O8Si3Ti (space group P2/m), +0.5% biaxial strain in the (001) plane; DFT-r2SCAN; longest distance from O to its first shell of neighbours: 1.992 Å; strain normal to the (001) plane: -0.474 %
C5H6N2O4 (space group P-1); HSE06+D3; longest distance from O to its first shell of neighbours: 1.261 Å
Nb2MoO8 (space group Cmm2), +1% biaxial strain in the (001) plane; DFT-HSE06; longest distance from O to its first shell of neighbours: 2.231 Å; strain normal to the (001) plane: -0.464 %
copper molybdate (space group Cmcm); DFT-HSE06; longest distance from O to its first shell of neighbours: 1.995 Å